When the band of the antisymmetric C-H stretch of CH3 bonded to Si (5 modes per cell) at the reacting site after the step O-H* + HfCl4 → O-HfCl3* + HCl on (101) surface of low cristobalite (SiO<sub>2</sub>) carrying 2.4 Me3SiO and 2.4 OH groups per nm² (1.6 nm² supercell) is calculated with r2SCAN+rVV10 (remark: not checked against measurements; one of several forms of this termination; the product may have lower forms), the integrated IR absorption intensity per cell, polarised along the surface normal is 1.9 km/mol.